DFT results

| compound | space group | case | theory | remark | result |
|---|---|---|---|---|---|
| KTlCl2 | R-3m | - | HSE06 hybrid DFT | - | calculated E<sub>g</sub> (direct) 4.713 eV; Hill shear modulus 8.29 GPa; E<sub>VRH</sub> 21.56 GPa; elastic stiffness c11 28.18 GPa; elastic stiffness c12 10.85 GPa; elastic stiffness c13 14.62 GPa |
| FH<sub>6</sub>NSi | R3m | at 0.5 GPa | DFT-LDA | - | calculated E<sub>g</sub> (direct) 4.743 eV |
| CdIn<sub>4</sub>P<sub>4</sub>S | R3m | -1% biaxial strain in the (0001) plane | HSE06 hybrid DFT | - | calculated E<sub>g</sub> (direct) 1.361 eV; strain energy E<sub>s</sub> 2.396 meV per atom; average in-plane stress (tensile positive) -1.424 GPa |
| Br<sub>2</sub>O<sub>6</sub>Sb<sub>4</sub>Sr | I4/mmm | -1.5% biaxial strain in the (001) plane | r²SCAN+D3(BJ) | - | calculated E<sub>g</sub> (direct) 1.094 eV |
| Ba<sub>3</sub>GeS<sub>4</sub> | P4/mmm | on the lattice of Ba3SnS4 | HSE06 hybrid DFT | - | calculated E<sub>g</sub> (direct) 1.964 eV |
| Lu<sub>2</sub>Ni<sub>2</sub>O<sub>7</sub> | Fd-3m | - | HISS | - | calculated E<sub>g</sub> (direct) 2.411 eV; m<sub>h</sub>* (harmonic average over directions) 0.686 m0; Hill shear modulus 145.6 GPa; E<sub>VRH</sub> 363.9 GPa; elastic stiffness c11 419.9 GPa; elastic stiffness c12 153.4 GPa |
| Hf<sub>3</sub>SSe<sub>3</sub>Te<sub>2</sub> | Cm | - | MS1 | doubtful: the gap is so narrow that the bands may be crossed or inverted | calculated E<sub>g</sub> (direct) 0.168 eV |
| AuH6LiRb2 | I4/mmm | uniaxial strain ε = -1% along [100] | HSE06 hybrid DFT | - | calculated E<sub>g</sub> (direct) 3.842 eV |